Computed values

Q: What does PET-OMAD-S (machine-learned potential) give for intermetallic La2Au (Pnma, No. 62)?
A: The volume is 28.8 Å³/atom.